First-principles data

Within r2SCAN+rVV10, dimethylaminosilane on a bare NiO(100) slab (non-dissociative adsorption, θ = 0.73 nm⁻²) (remark: no Hubbard U) is found to have a shortest N-Ni bond length between adsorbate and surface of 2.16 Å, a shortest H-Ni bond length between adsorbate and surface of 1.74 Å, a shortest Si-O bond length between adsorbate and surface of 1.70 Å, a largest adsorption-induced change in Si-H bond length of 0.160 Å, a largest adsorption-induced change in Si-N bond length of 0.074 Å and a largest adsorption-induced change in C-N bond length of 0.021 Å.